First-principles data

With r2SCAN+rVV10, we obtain for single-layer AlGaSSe₂ with the α-In₂Se₃ structure, layer sequence Se–Al–S–Ga–Se from the bottom (reversed polarity, variable cell, referenced to the polar form with the fourfold metal below) (remark: not checked against measurements; the polar form has no barrier to reversal) a total-energy difference E − E(polar) of -309.14 meV per 5-atom cell.
Calculations on α-In₂Se₃-type Ga₂S₂Se QL, atomic order S-Ga-S-Ga-Se (bottom first) (AbBaC-stacked and polar, strained to the lattice of the polar form, which has its tetrahedral metal below) with PBEsol (remark: not checked against measurements) yield a total-energy difference E − E(polar) of 9.83 meV per 5-atom cell.
With r²SCAN, we obtain for an α-In2Se3-type monolayer of Al2Te3 (in a form with sixfold metals and the middle anion centred (AbCaB), on the polar form's lattice) (remark: not checked against measurements) a total-energy difference E − E(polar) of 388.75 meV per 5-atom cell.
With LDA, we obtain for an α-In2Se3-type monolayer of In2Se2Te (Se-In-Se-In-Te from the bottom) (the polar form is the one with its fourfold metal below, in a form that is polar, but stacked as AbBaC, on its own relaxed lattice) (remark: not checked against measurements; rough, as the gap is nearly or fully closed; the gap closes away from the polar form, so it's sensitive to the k-mesh) a total-energy difference E − E(polar) of 12.98 meV per 5-atom cell.
With r2SCAN+rVV10, we obtain for α-In₂Se₃-type Ga₂Se₂Te QL, atomic order Se-Ga-Se-Ga-Te (bottom first) (ref. polar phase with the 4-coordinated metal on the bottom, AbCaB stacking with both metals 6-coordinated and the central anion centred, fully relaxed lattice) (remark: not checked against measurements; the gap closes away from the polar form, so it's sensitive to the k-mesh) a total-energy difference E − E(polar) of 420.69 meV per 5-atom cell.
Calculations on a monolayer of In₂SSe₂ adopting the α-In₂Se₃ structure, layer sequence Se–In–Se–In–S from top to bottom (AbBaC-stacked and polar, strained to the lattice of the polar form, which has its tetrahedral metal below) with r2SCAN+rVV10 (remark: not checked against measurements) yield a total-energy difference E − E(polar) of 3.59 meV per 5-atom cell.
With r2SCAN+rVV10, we obtain for an α-In2Se3-type monolayer of In2SeTe2 (Te-In-Se-In-Te from the bottom) (lowest form kept from a search in a 3×1 cell, on the polar form's lattice, space group C2) (remark: not checked against measurements; only roughly relaxed, and may have returned to the polar or another known form) a total-energy difference E − E(polar) of 49.00 meV per 5-atom cell, a magnitude of the electrostatic potential drop across it of 0.02 V and a vertical centre-to-centre distance between the highest and lowest atoms of 7.36 Å.